transition-state theory on r²SCAN+rVV10 predicts that Si2Cl6 adsorbed on a-SiO2 with an OH site density of 4.1 sites/nm² (in-plane cell area 1.45 nm²) (remark: not checked against measurements; one patch of a glass that a learned potential made; the slab has a lower form) has an Arrhenius E_des for intact molecular desorption at 250 °C of 0.66 eV, a log10 of the pre-exponential for desorption of the adsorbed molecule without reaction, in s⁻¹, at 250 °C of 17.0, a log10(k_des/s⁻¹) for molecular desorption at 150 °C of 9.1, a log10(k_des/s⁻¹) for molecular desorption at 250 °C of 10.6, a log10(k_des/s⁻¹) for molecular desorption at 350 °C of 11.6 and a log10(k_des/s⁻¹) for molecular desorption at 450 °C of 12.3.

transition-state theory on optB88-vdW//r²SCAN+rVV10 predicts that Hf(NO3)4 adsorbed on a full inhibitor layer of bis(dimethylamino)dimethylsilane (bound by SiMe2(NMe2)2 → SiC4H12N* + C2H6N*; 1.3 per nm²) on pristine W(110) (in-plane cell area 1.48 nm²) (remark: not checked against measurements; the adsorbed precursor is ionized, so this holds only at about one per cell; with estimated vibrations) has an Arrhenius E_des for intact molecular desorption at 250 °C of 1.03 eV, a log10(k_des/s⁻¹) for molecular desorption at 150 °C of 5.4, a log10(k_des/s⁻¹) for molecular desorption at 250 °C of 7.7 and a log10(k_des/s⁻¹) for molecular desorption at 350 °C of 9.3.

transition-state theory on optB88-vdW//r²SCAN+rVV10 predicts that (cyclopentadienyl)tris(dimethylamido)hafnium adsorbed on a full inhibitor layer of methanesulfonic acid (bound by MeSO3H + NH2* → CH3SO3* + NH3; 3.4 per nm²) on NH2/NH-terminated amorphous Si3N4 (4.3 NH2/nm², 4.3 NH/nm²) (in-plane cell area 1.16 nm²) (remark: not checked against measurements; one patch of a glass that a learned potential made; the slab has a lower form; with estimated vibrations) has an Arrhenius E_des for intact molecular desorption at 250 °C of 0.91 eV, a log10(k_des/s⁻¹) for molecular desorption at 150 °C of 8.2, a log10(k_des/s⁻¹) for molecular desorption at 250 °C of 10.3 and a log10(k_des/s⁻¹) for molecular desorption at 350 °C of 11.7.

transition-state theory on rev-vdW-DF2//r²SCAN+rVV10 predicts that MoF6 adsorbed on a full inhibitor layer of butylphosphonic acid (bound by BuPO3H2 → PC4H10O3* + ½ H2; 5.6 per nm²) on clean TiN(100) (in-plane cell area 1.78 nm²) (remark: not checked against measurements; the adsorbed precursor is ionized, so this holds only at about one per cell; with estimated vibrations) has an Arrhenius E_des for intact molecular desorption at 400 °C of 0.81 eV, a log10(k_des/s⁻¹) for molecular desorption at 250 °C of 7.5, a log10(k_des/s⁻¹) for molecular desorption at 400 °C of 9.2 and a log10(k_des/s⁻¹) for molecular desorption at 550 °C of 10.3.

transition-state theory on r²SCAN+rVV10 gives (ethylcyclopentadienyl)(pyrrolyl)ruthenium adsorbed on a full inhibitor layer of butanethiol (bound by BuSH → C4H9S* + ½ H2; 5.7 per nm²), less one molecule per cell, on pristine Ru(0001) (in-plane cell area 1.57 nm²) (remark: not checked against measurements; with estimated vibrations) an Arrhenius E_des for intact molecular desorption at 250 °C of 0.53 eV, a log10 of the pre-exponential for desorption of the adsorbed molecule without reaction, in s⁻¹, at 250 °C of 18.0, a log10(k_des/s⁻¹) for molecular desorption at 150 °C of 11.6 and a log10(k_des/s⁻¹) for molecular desorption at 250 °C of 12.8.

transition-state theory on r²SCAN+rVV10 gives butanal adsorbed on a-HfO2 with an OH site density of 6.7 sites/nm² (in-plane cell area 1.19 nm²) (remark: not checked against measurements; one patch of a glass that a learned potential made) an Arrhenius E_des for intact molecular desorption at 250 °C of 1.11 eV, a log10 of the pre-exponential for desorption of the adsorbed molecule without reaction, in s⁻¹, at 250 °C of 17.8, a log10(k_des/s⁻¹) for molecular desorption at 150 °C of 4.5, a log10(k_des/s⁻¹) for molecular desorption at 250 °C of 7.1, a log10(k_des/s⁻¹) for molecular desorption at 350 °C of 8.8 and a log10(k_des/s⁻¹) for molecular desorption at 450 °C of 10.0.